Compound  Symmetry  System  Method  Remark  Defect formation enthalpy ΔH_f [eV]
M'-O4TaY  P2/c, #13  neutral Ta_Y, 24-atom cell, chemical potentials of the pure elements  SevenNet-l3i5 (machine-learned potential)  -  5.40
Al2Ga2GeO8  C2/m, #12  neutral Ga_Al, 26-atom cell, chemical potentials of the pure elements  DFT (PBEsol)  -  3.04
Cd3CoS4  Amm2, #38  neutral V_Co, 32-atom cell, chemical potentials of the pure elements  DFT (PBE)  -  1.46
IrO4Ti  Cmmm, #65  neutral V_O (next to 2 Ir and 1 Ti), 24-atom cell, chemical potentials of the pure elements  DFT-LDA  doubtful: it includes the strain energy of another functional's geometry  4.67
GaInO3  Cm, #8  neutral Ga_In (6-fold site), 30-atom cell, chemical potentials of the pure elements  DFT (PBEsol)  -  -0.74
Al3CuPt  P3m1, #156  neutral V_Al (next to 6 Al, 3 Cu and 2 Pt), in-plane strain: +2% biaxial, plane: (0001), cell size: 45 atoms, μ_i = μ_i(pure element)  DFT (PBE)  doubtful  1.18
CN2Zr3  P-3m1, #164  neutral V_C, 24-atom cell, chemical potentials of the pure elements  DFT (PBEsol)  -  1.58
AlInN2  P3m1, #156  neutral N_i, 36-atom cell, chemical potentials of the pure elements  PET-OMat-S (machine-learned potential)  -  2.86
Ba2ZrTaO6  Fm-3m  neutral Ba vacancy, 40-atom cell, from the pure elements  DFT (PBEsol)  -  1.98
SnPbSi6  R3m  neutral Si-on-Sn antisite, 32-atom cell, from the pure elements  revPBE  doubtful: it includes the strain energy of another functional's geometry  -0.44
AlIn7N8  Cm, #8  neutral In_i, 32-atom cell, chemical potentials of the pure elements  DFT (r2SCAN)  -  6.66
O4TaW  P-42_1m, #113  neutral V_Ta, 24-atom cell, chemical potentials of the pure elements  DFT (PBE)  -  2.68